Simulation summary

formula	space group	case	functional	shortest Al–Al distance [Å]
AlSn7Te8	Fmm2	close pair	PBEsol	4.353
Sr3Mg5AlSb6	C2/m, no. 12	far configuration	PBEsol	6.229